[r²SCAN] cubic zirconium nitride (ZrN) (Fm-3m, No. 225), (100) biaxial tension, equal in-plane strains, zero out-of-plane normal stress (remark: past the first instability in r2SCAN): in-plane normal stress component parallel to [010] at the stress maximum (positive if tensile) = 35.0 GPa, in-plane normal stress perpendicular to [010] at maximum stress (tension positive) = 35.0 GPa, shortest Zr–N bond length at peak stress among bonds present in the unstrained crystal = 2.18 Å, maximum Zr–N bond length at peak stress (bonds as defined in the unstrained crystal) = 2.61 Å